Calculated properties

GFN1-xTB (tight binding) run on ordered Si₀.₅Ge₀.₅ in Pmma, no. 51 finished: V/N = 23.1 Å³ per atom
GGA-PBEsol run on ordered RuGe₀.₅Si₀.₅ in Pmc2₁, no. 26 finished: mass density = 9.048 g cm⁻³, mean nearest-neighbour distance = 2.460 Å, lattice parameter a = 2.981 Å, unit cell dimension b = 6.385 Å, length of lattice vector c = 5.841 Å, mean distance between the ruthenium site and the 10 closest atoms = 2.667 Å
WC run on CdBiSe₂Cl, 2D sheet finished: CBM depth below vacuum = 4.89 eV
BLYP run on PtPdNi₂ in C2/m, no. 12, uniaxial [100] strain of -2% finished: V/N = 14.1 Å³ per atom